First-principles data

Calculations on F8 Ni1 Sb2 (space group C2/c, #15) with r²SCAN+U yield a mean atoms-in-molecules (AIM) basin volume for Ni of 8.8 Å3, a mean atoms-in-molecules (AIM) basin volume for Sb of 19.9 Å3 and a mean atoms-in-molecules (AIM) basin volume for F of 15.5 Å3.
Calculations on N3 Sc2 Zr2 (space group C2/m, #12) with r²SCAN yield a mean atoms-in-molecules (AIM) basin volume for Sc of 9.9 Å3, a mean atoms-in-molecules (AIM) basin volume for Zr of 17.1 Å3 and a mean atoms-in-molecules (AIM) basin volume for N of 13.6 Å3.
With r²SCAN+rVV10, we obtain for C$_{24}$H$_{12}$B$_2$N$_4$S$_4$ (space group P$\bar{1}$, #2) a mean atoms-in-molecules (AIM) basin volume for C of 10.4 Å3, a mean atoms-in-molecules (AIM) basin volume for H of 6.4 Å3, a mean atoms-in-molecules (AIM) basin volume for B of 7.1 Å3, a mean atoms-in-molecules (AIM) basin volume for N of 21.6 Å3 and a mean atoms-in-molecules (AIM) basin volume for S of 29.3 Å3.
Calculations on Ir2 La3 Zn1 (space group Pnma, #62) with r²SCAN yield a mean atoms-in-molecules (AIM) basin volume for La of 24.1 Å3, a mean atoms-in-molecules (AIM) basin volume for Ir of 31.5 Å3 and a mean atoms-in-molecules (AIM) basin volume for Zn of 17.5 Å3.
Calculations on MnCrF5 (space group C2/c) with r²SCAN+U yield a mean atoms-in-molecules (AIM) basin volume for Mn of 10.0 Å3, a mean atoms-in-molecules (AIM) basin volume for Cr of 7.6 Å3 and a mean atoms-in-molecules (AIM) basin volume for F of 14.6 Å3.
Calculations on Mn1 Rh2 Zr3 (space group Cmmm, #65) with r²SCAN yield a mean atoms-in-molecules (AIM) basin volume for Zr of 14.5 Å3, a mean atoms-in-molecules (AIM) basin volume for Mn of 18.0 Å3 and a mean atoms-in-molecules (AIM) basin volume for Rh of 22.8 Å3.
With r²SCAN, we obtain for Al1 Cu1 Hf1 (space group P$\bar{6}$m2, #187) a mean atoms-in-molecules (AIM) basin volume for Hf of 15.3 Å3, a mean atoms-in-molecules (AIM) basin volume for Cu of 20.6 Å3 and a mean atoms-in-molecules (AIM) basin volume for Al of 13.0 Å3.
Calculations on Ac1 H8 K1 N4 (space group C2/c, #15) with r²SCAN yield a mean atoms-in-molecules (AIM) basin volume for K of 21.5 Å3, a mean atoms-in-molecules (AIM) basin volume for Ac of 24.4 Å3, a mean atoms-in-molecules (AIM) basin volume for N of 21.5 Å3 and a mean atoms-in-molecules (AIM) basin volume for H of 5.7 Å3.
Calculations on Ni1 P2 Sr1 Ti1 (space group I$\bar{4}$m2, #119) with r²SCAN yield a mean atoms-in-molecules (AIM) basin volume for Sr of 18.9 Å3, a mean atoms-in-molecules (AIM) basin volume for Ti of 10.0 Å3, a mean atoms-in-molecules (AIM) basin volume for Ni of 14.3 Å3 and a mean atoms-in-molecules (AIM) basin volume for P of 25.3 Å3.
Calculations on Sc1 Y1 Zn6 (space group P4/mmm, #123) with r²SCAN yield a mean atoms-in-molecules (AIM) basin volume for Y of 15.1 Å3, a mean atoms-in-molecules (AIM) basin volume for Sc of 11.4 Å3 and a mean atoms-in-molecules (AIM) basin volume for Zn of 17.8 Å3.
With r²SCAN, we obtain for La3Pd4Zn7 (space group C2/m) a mean atoms-in-molecules (AIM) basin volume for La of 21.6 Å3, a mean atoms-in-molecules (AIM) basin volume for Pd of 22.3 Å3 and a mean atoms-in-molecules (AIM) basin volume for Zn of 16.3 Å3.
With r²SCAN, we obtain for Ga5 Ir1 Ru4 (space group P4/mmm, #123) a mean atoms-in-molecules (AIM) basin volume for Ru of 16.1 Å3, a mean atoms-in-molecules (AIM) basin volume for Ir of 18.2 Å3 and a mean atoms-in-molecules (AIM) basin volume for Ga of 10.5 Å3.